Calculated properties

a-SiO2 with 4.1 OH/nm², reaction O-SiH2(NHtBu)* + H2O → O-SiH2(OH)* + tBuNH2 (co-reactant's ligand exchange; following O-H* + SiH2(NHtBu)2 → O-SiH2(NHtBu)* + tBuNH2; the grafted Si is bonded to one O of the surface), 1.45 nm² simulation cell | RPBE//r2SCAN+rVV10 (remark: not checked against measurements; one patch of a glass that a learned potential made) | binding energy before reaction (negative if bound) -0.14 eV | ΔE_rxn from the separated reactants to the separated products -0.59 eV
low-density amorphous InGaZnO4 (5.53 g/cm³), Ga atom (bonded to 4 O; 3.84 Å from the defect) at interstitial H (charge -1; as a hydroxyl; nearest metals Ga at 2.4 Å, Zn at 2.5 Å, Zn at 2.5 Å, Zn at 2.9 Å and Ga at 3.1 Å) | DFT-r2SCAN (remark: not checked against measurements; a learned potential made the glass; it may ionize in a larger cell; metals trap two of the electrons, and in HSE06 such forms are almost never as stable as charge +1; includes a lasting rearrangement of the glass; without the cell's charged background, about 0.2 eV higher per unit of positive charge; with the core hole its sign may differ) | initial-state contribution to the Ga 1s binding energy shift from the average over Ga atoms in the defect-free film -0.05 eV | Ga 1s BE shift (initial state only, same atom, defective minus pristine) 0.09 eV
decomposition of adsorbed CCCO to adsorbed C2 and adsorbed CO on the Ru(10-15) surface | r2SCAN+rVV10//rev-vdW-DF2 (remark: the same calculation in rev-vdW-DF2 missed its lab check) | activation barrier relative to the adsorbed reactant 0.22 eV